At the HSE06-D3(BJ)//r2SCAN+rVV10 level, the reaction Zn(SMe2)* + SMe2(g) → Zn(SMe2)2* at a top Zn atom (originally bonded to 4 Cl) on (100) face of ZnCl2 in the δ phase (surface unit cell of 1.82 nm²) (remark: not checked against measurements; a state may be metastable) shows a reaction energy of ligand uptake of -0.33 eV.
At the r²SCAN level, the 10 non-hydroxyl O atoms (those within 4 Å of the defect) at interstitial H (charge +1; as a hydroxyl; nearest metals Zn at 2.5 Å, Ga at 2.7 Å, In at 2.8 Å, Zn at 3.0 Å and Zn at 3.1 Å) in a-InGaZnO (In:Ga:Zn = 1:3:6) (remark: not checked against measurements; a learned potential made the glass; without the cell's charged background, about 0.2 eV higher per unit of positive charge) shows an average initial-state O 1s BE shift vs. the same atoms in the defect-free cell of -0.03 eV.
According to PBEsol on HSE06 geometries, a Ge_{La} center in hexagonal lanthanum oxide in P-3m1, no. 164 (charge -2, spin 1/2, about C1 symmetry, nucleus: O with 3 La at 2.24 to 2.33 Å, 2.66 Å from the atom with the most spin) (remark: this charge is never the stable one) has a ¹⁷O A_iso of -6.17 MHz, an anisotropic part b of the ¹⁷O hyperfine interaction (A∥ = a_iso + 2b) of -5.31 MHz, a ¹⁷O nuclear quadrupole coupling e²Qq/h of -1.36 MHz and an integrated spin magnetization in the atom's Voronoi volume of 0.050 electrons.
At the HSE06 on r2SCAN+rVV10 geometries level, wurtzite-type Al0.75Sc0.25N with zinc substituted on 2.08% and hafnium on 2.08% of the cation sites (no applied stress, one SQS realization with cell contents Al34Sc12HfZnN48) (remark: this method missed its lab check) shows a calculated band gap (counting any defect levels) of 4.6 eV.
At the HSE06 on r2SCAN geometries level, a Ga atom (bonded to 5 O at 1.88 to 2.01 Å) in a-InGaZnO (In:Ga:Zn = 2:3:1) (defect-free, melt-quenched sample 8) (remark: such values missed their lab check; a learned potential made the glass; the sign means little, as η is near 1) shows a C_Q (e²qQ/h) of ⁷¹Ga of 10.3 MHz.
At the HSE level, a Cu_{Hf} center in hafnon (hafnium silicate) (charge -2, spin 1/2, about C2v symmetry, nucleus: O with 1 Si at 1.62 Å, 1 Cu at 2.06 Å and 1 Hf at 2.19 Å, 2.06 Å from the atom with the most spin, mean of 2 alike) shows a ¹⁷O A_iso of -45.5 MHz, an anisotropic part b of the ¹⁷O hyperfine interaction (A∥ = a_iso + 2b) of -6.80 MHz, a ¹⁷O nuclear quadrupole coupling e²Qq/h of 3.50 MHz, an asymmetry parameter η of 0.87, an integrated spin magnetization in the atom's Voronoi volume of 0.037 electrons and an integrated s spin density inside the atomic PAW sphere of 0.005 electrons.
According to r2SCAN+rVV10, a shorted capacitor of wurtzite Al0.67Sc0.33N (0001) between Ir(111) electrodes (8 cation planes thick, ordered alloy with zigzag chains of the rarer cation, fcc Ir strained to fit the film, abrupt single-domain model, polarized from bottom to top, with one N moved from the film's outermost layer into the electrode at the top interface, one per 55 Å², neutral cell, planes counted from the interface that the polarization points away from) (remark: not checked against measurements) has a local density of states at the Fermi energy in cation plane 7 of 0.0075 per eV per cation and a local density of states at the Fermi energy in cation plane 8 of 0.037 per eV per cation.
At the r2SCAN+rVV10 level, the reaction Al-O + HCl → Al-Cl + H-O of one molecule with one Al-O bond in LaAlO3 glass (lowest value found among bonds of this type) (remark: this method missed its lab check on reaction energies; a learned potential made the glass; the search is unsure in glasses with a metal; the attacked bond doesn't fully break) shows an energy of the product minus that of the free molecule plus the empty glass of -1.54 eV.
At the r2SCAN on r2SCAN+rVV10 geometries level, a surface Hf atom (bonded to 6 O, and to O of the adsorbate; 2.0 Å below the adsorbate-free surface's top heavy atom) beside intact adsorbed Mo(CO)6 on (-111) face of monoclinic-phase HfO2 hydroxylated to 2.3 terminal and 2.3 bridging OH nm⁻² with 2.3 coadsorbed H2O nm⁻² (at a coverage of 0.76/nm²) shows a ground-state q_Bader(Hf) of 2.66 e and a Hf Bader charge (core-hole state, incl. hole charge) of 2.81 e.
At the DD-r2SCAN level, a v_{O} center in argutite (germanium dioxide) (total magnetization (μB): 0 for q = +2, 1 for q = +1) (remark: one charge is never the lowest (negative U); from an extrapolated curve; such values missed their lab check) shows a relaxation energy in charge state +1, from the equilibrium geometry of charge state +2 of 1.31 eV and a Huang-Rhys parameter for charge state +1, from the relaxed geometry of charge state +2 of 26.
According to r2SCAN+rVV10, the ligand transfer F* + AlH(CH3)2 → H* + AlF(CH3)2, which hands H to a top Li atom (originally bonded to 5 F) on LiF surface with (100) orientation (surface unit cell of 1.18 nm²) (remark: this method missed its lab check on barriers; no saddle was found; the ligand ends on another atom) has a forward activation barrier starting from the adsorbed reactant of 2.07 eV.
According to harmonic transition-state theory on rev-vdW-DF2, the loss of one H atom from adsorbed HCOOH to the Ru(0001) surface, leaving HCOO* and H*, at a C2H5 precoverage of 4.9 per nm² (1.02 nm² surface supercell) (remark: this method missed its lab check on clean surfaces' barriers; the layer has a lower arrangement that the search missed; the search may have missed a lower arrangement of the layer; any barrier to entering the layer is left out) has a log10 of the unblocked reaction probability per gas-surface encounter at 300 °C (no blocking by the layer) of -0.1.
At the harmonic transition-state theory on rev-vdW-DF2 level, CH3CH(CH3)O(ads) → CH3C(CH3)O(ads) + H(ads) on Ti5Si3(0001) with mixed Si/Ti termination (remark: this method missed its lab check on barriers; the program warned about an electronic state; the barrier may be too low, as DFT didn't follow the whole path) shows a log₁₀ of the forward rate constant k_f (s⁻¹) at 200 °C of 2.9, a log₁₀ of the forward rate constant k_f (s⁻¹) at 300 °C of 4.5, a log₁₀ of the forward rate constant k_f (s⁻¹) at 400 °C of 5.7 and a log10(k_rev/s⁻¹) at 300 °C, per site at unit coverages of -0.7.
According to ωB97M-V/C-PCM//B3LYP-D4, H3PO4-mediated Ge–O cleavage of Ge(OH)2F-OSiH3 in water (cluster model for the oxide of SiGe) (associative pathway, 3 additional explicit waters, etchant concentration 1 mol/L) (remark: this method missed its lab check) has a Gibbs free energy of the first intermediate (adduct) relative to the separated reactants at 25 °C of -21.3 kJ/mol.
According to rev-vdW-DF2, the band of the Si-O stretch of O bonded to Hf and Si (mixed with the symmetric Hf-O stretch of O bonded to Hf and Si; the highest in wavenumber of 3 such; one mode per cell) at the reacting site after the step O-H* + (O)2HfCl2* → (O)3HfCl* + HCl (earlier: HfCl4 binds at O-H and loses Cl as HCl, then the grafted group loses Cl as HCl to another O-H) on amorphous SiO2 with 4.1 OH/nm² (1.5 nm² supercell) (remark: not checked against measurements; one small patch, and a learned potential made the glass; the product may have lower forms) has an infrared intensity I_⊥ (per cell, field perpendicular to the surface plane) of 370 km/mol.
According to LAK on r2SCAN geometries, an In atom (neighbours O at 2.06, 2.09, 2.18, 2.24 and 2.28 Å; nearest metal Ga at 3.03 Å; 2.2 Å from the defect) at an O vacancy with one H 3.9 Å away (charge 0; as H on metal; the missing O was bonded to 1 In and 2 Ga; the metals nearest to the vacant site are Ga at 1.4 Å, In at 2.2 Å, In at 2.5 Å, In at 2.6 Å and In at 3.6 Å) in amorphous In-Ga-O with In:Ga = 3:1 (remark: a learned potential made the glass; this form is never the stable one in HSE06) has a local s spin magnetization inside the PAW sphere of 0.014 electrons, a l = 1 projected spin population in the atom's PAW augmentation sphere of 0.018 electrons and a d-orbital spin population in the atom's PAW sphere of 0.008 electrons.
According to HISS, the C_{Si}-Fe_{i} complex in diamond cubic silicon (overall spin moment 3 μB when the defect charge is +1, 2 μB when it is 0, metastable arrangement when it is +1) (remark: the pair isn't bound at some charges; such values missed their lab check) has a vertical photoluminescence energy for electron capture at charge +1 of 0.17 eV, a Franck-Condon photoionization energy for electron release from charge 0 of 0.44 eV, a vertical photoluminescence energy for hole capture at charge 0 of 0.99 eV and a vertical optical transition energy for hole ionization at q = +1 of 1.25 eV.
According to HSE, a substitutional B at a Si dangling-bond site with two C and one N back bonds near the nitrided SiO2/4H-SiC(11-20) interface (depth 0.7 Å in 4H-SiC, interface 1) (remark: one site in one model) has a total spin magnetisation in charge state -1 of 1 Bohr magnetons, a nearest-neighbor distance of the B atom, to N, charge state -1 of 1.550 Å, an IAO atomic charge of B for the defect in charge state -1 of 0.04 e and a maximum Hirshfeld spin moment on a single atom (B), charge state -1 of 0.27 Bohr magnetons.
At the r2SCAN with half a core hole level, an O atom (neighbours In at 2.09 Å (which has 5 O), In at 2.14 Å (4 O), In at 2.21 Å (5 O), In at 2.21 Å (6 O)) in low-density amorphous InGaZnO4 (5.53 g/cm³) (pristine structure from quench run 7, 1 eV line broadening, absolute energy scale set by the measured peak of ZnO) (remark: not checked against measurements; a learned potential made the glass) shows an O K-edge absorption intensity at the top of peak 1 of 3 (as a cross section) of 1.13 Mb, an O K-edge absorption cross section at the 2nd of 3 peaks of 0.98 Mb and an oxygen K-edge X-ray absorption cross section at peak 3 of 3 of 0.84 Mb.
At the PBEsol on r2SCAN geometries level, interstitial W in amorphous Ti37Al27C36 (seeded in the largest open-volume sites and relaxed, site-averaged) (remark: the same calculation in r2SCAN missed its lab check; a learned potential made the glass; an estimate, as the glass settled further at some sites; other atoms move most in some hops; single hops understate the barrier to diffusion) shows an E_sol(TS) of the lowest-barrier hop, ref. bulk W of 2.22 eV.
According to PBEsol ΔSCF on r2SCAN+rVV10 geometries, a surface Mo atom (bonded to 10 Mo, and to N of the adsorbate; 0.2 Å above the adsorbate-free surface's top heavy atom; one of 3 alike) beside intact adsorbed W(NtBu)2(NMe2)2 on Mo(110) (clean surface) (at a coverage of 0.65/nm²) (remark: its lab check passed, but had no case like this; partly dissociated, with a bond stretched by over 18%; at best metastable, as a reacted form is lower) has an E_B(Mo 3d5/2) (E_F = 0, calibrated to one experimental line) of 227.85 eV and a XPS chemical shift of Mo 3d5/2 from the substrate component of -0.05 eV.
At the HSE06 (relaxed in HSE06) + transition-state theory with r2SCAN prefactors level, a-In-Mg-O (In:Mg = 5:1) containing an H_i defect (simulation cell of 145 atoms, sample ID 4) (remark: a learned potential made the glass; the activation energy is too high, to judge by measurements on In-Ga-Zn oxides) shows an activation energy of the defect's diffusivity at charge +1, 100 to 400 °C of 0.91 eV and a log₁₀(D₀ / cm² s⁻¹) for charge state +1, 100–400 °C of -1.6.
At the LAK with a full core hole on r2SCAN geometries level, an O atom (neighbours Ga at 1.92 Å (which has 5 O), Zn at 1.94 Å (4 O), In at 2.10 Å (6 O)) in a-InGaZnO (In:Ga:Zn = 2:1:3) (pristine structure from quench run 1, 1 eV line broadening, absolute energy scale set by the measured peak of ZnO) (remark: such values missed their lab check; a learned potential made the glass) shows an oxygen K-edge XAS onset (0.25 Mb cross-section threshold) of 531.66 eV, an O K-edge absorption centroid position in the 528–548 eV window of 538.58 eV, an O K-edge XAS peak position (1st of 3 peaks) of 534.4 eV, an O K-edge photoabsorption peak location (no. 2 of 3) of 540.3 eV and an O K-edge photoabsorption peak location (no. 3 of 3) of 543.2 eV.
At the r2SCAN+rVV10 level, a perovskite cell of 8 BaTiO3 units with co-substitution of 4 Ba by Na and 4 Ti by Nb (single quasirandom atomic arrangement, relaxed to σ_ij = 0) (remark: not checked against measurements) shows an energy with respect to 0.5 BaTiO3 + 0.5 NaNbO3 in their perovskite phases of 144.2 meV per formula unit.